Simulation summary

We ran r2SCAN+rVV10 on the P63/mmc Re (10-11)/C2/c Pd5B2 (100) interface, coincidence cell 2 and found that its work of separation is 4.65 J/m², its shortest distance across is 2.66 Å and its contact potential is 0.233 eV.
We ran r2SCAN+rVV10 on the I4/mmm ZrH2 (101)/Fm-3m CdF2 (111) interface (remark: this method failed a lab check: work of separation) and found that its work of separation is 1.15 J/m².
When Fm-3m CaSe(100) on P-3m1 CaMg2As2(10-11) is calculated with r2SCAN+rVV10, the work of separation is 0.719 J/m², the shortest distance across is 2.58 Å and the interface dipole is -0.191 eV.
We ran r2SCAN+rVV10 on the P-3m1 MgCl2 (0001)/Pm-3m KHgF3 (110) interface and found that its work of separation is 0.191 J/m², its shortest distance across is 2.90 Å and its interface dipole is -0.236 eV.
When Fm-3m CdO(100) on Pca21 ZrO2(100) is calculated with r2SCAN+rVV10, the work of separation is 1.31 J/m², the shortest distance across is 2.10 Å and the interface dipole is -1.89 eV.
We ran r2SCAN+rVV10 on the P63/mmc MoS2 (0001)/P63mc AlN (11-20) interface, coincidence cell 3 and found that its work of separation is 0.392 J/m², its shortest distance across is 2.82 Å and its interface dipole is -0.234 eV.
When Fm-3m HfN(100) on Fm-3m NbC(100) is calculated with r2SCAN+rVV10, the work of separation is 3.85 J/m², the shortest distance across is 2.20 Å and the contact potential is -1.54 eV.
We ran r2SCAN+rVV10 on P63/mmc TaS2(0001) on Pm-3m NbIr3(111) and found that its work of separation is 2.68 J/m², its shortest distance across is 2.37 Å and its contact potential is 0.657 eV.
We ran r2SCAN+rVV10 on the P63/mmc BN (0001)/Fm-3m Mg2Si (111) interface and found that its work of separation is 0.303 J/m², its shortest distance across is 3.13 Å and its interface dipole is -0.668 eV.
When the P6/mmm LaZn5 (0001)/Fm-3m Cu (100) interface, coincidence cell 3 is calculated with r2SCAN+rVV10, the work of separation is 3.01 J/m², the shortest distance across is 2.33 Å and the contact potential is 0.211 eV.
When P63/mmc Lu(0001) on 4H SiC(0001)B, fit 2 is calculated with r2SCAN+rVV10 (remark: this method failed a lab check: work of separation), the work of separation is 5.06 J/m².
We ran r2SCAN+rVV10 on the P63mc AlN (10-10)/F-43m BP (100) interface and found that its work of separation is 2.39 J/m².